Calculated properties

According to r2SCAN+rVV10, OY3 in R-3c has a bulk modulus B of 73 GPa.